Simulation summary

Substitutional In on the Ga site in tetragonal Ga2Pt9Fe (P4/mmm, no. 123) (1-in-8 replacement) was studied in PBEsol+DMFT (remark: not the ground state), where its largest lasting moment of a d shell in the paramagnet equals 2.979 μB and its largest instantaneous moment of a d shell equals 3.103 μB.

trigonal Pt2La2SbP (P3m1, no. 156) was studied in PET-OMat-S (machine-learned potential), where its formation energy equals -1.2 eV per atom.